Simulation summary

Q: What does Stillinger-Weber (force field) give for ZnHgCdS3 (P3m1, no. 156) (remark: without LO-TO splitting)?
A: The highest zone-center phonon frequency is 445 cm-1.

Task: estimate the DFT (PBEsol) result for Ti4Sn2CN (P-3m1).
Answer: formation energy -1.04 eV/atom

Q: What does DFT (PBE) give for Er3Co3Hg (Cmcm) (remark: 4f levels left out)?
A: The calculated gap between filled and empty bands at the mesh's k-points, which can be wider than the band gap (0 if under 0.1 eV) is 0.00 eV.

Task: estimate the DFT (PBEsol) result for ordered Sn0.25Si0.75O2 (R3m, no. 160) (at the lattice parameters of GeSi3O8).
Answer: mean distance to the nearest neighbour 1.590 Å and mean distance from the Sn site to its 4 nearest neighbours 1.831 Å

Q: What does GFN1-xTB (tight binding) give for W2MoS6 (P3m1) (+3% biaxial strain in the (0001) plane, other dimensions held) (remark: doubtful: it relaxed to a cell whose proportions differ from the given one's by over 8%; without LO-TO splitting)?
A: The highest zone-center phonon frequency is 426 cm-1.

Q: What does bond-order (force field) give for CdZnTe2 (P3m1) (+1.5% biaxial strain in the (0001) plane, other dimensions held) (remark: without LO-TO splitting)?
A: The highest zone-center phonon frequency is 219 cm-1.

Q: What does SevenNet-l3i5 (machine-learned potential) give for ordered WSe0.25Te1.75 (P3m1, no. 156) (remark: doubtful: it includes the strain energy of another functional's geometry)?
A: The formation energy is -0.15 eV/atom.

Q: What does DFT (PBEsol) give for Pb2ZrNbO6 (P4/mmm)?
A: The density of states within about 0.2 eV of the Fermi level is 0.325 states/eV per atom.

Q: What does SevenNet-0 (machine-learned potential) give for ordered CdSe0.5Te0.5 (Pmn21, no. 31) (remark: without LO-TO splitting)?
A: The highest zone-center phonon frequency is 161 cm-1.

Q: What does PBE+D3(BJ) give for CrI2 (P21) (-3% uniaxial strain along [100], other dimensions held) (remark: doubtful: the gap is so narrow that the bands may be inverted)?
A: The mean electron effective mass is 0.84 m_e.

Q: What does r2SCAN meta-GGA give for calcium dichloride (CaCl2) (P42/mnm, no. 136) (pressure: 3 GPa)?
A: The mean electron effective mass is 0.84 m_e.

Task: estimate the DFT (PBE) result for Co2Ir (P-3m1, no. 164) (pressure: 5 GPa) (remark: not the ground state).
Answer: density of states within about 0.2 eV of the Fermi level 1.282 states/eV per atom, mean Fermi velocity 3.252 10⁵ m/s, spin polarisation near the Fermi level -15.46 % and largest spin moment on one atom 1.648 μB